YZn<sub>5</sub> [P6/mmm, hexagonal], at the r2SCAN equilibrium geometry by LAK => G/A (ballistic) across (0001) 0.490 ×10¹⁵ S/m², G/A (ballistic) across (10-10) 0.491 ×10¹⁵ S/m², G/A (ballistic) across (11-20) 0.512 ×10¹⁵ S/m², G/A (ballistic) across (10-11) 0.551 ×10¹⁵ S/m²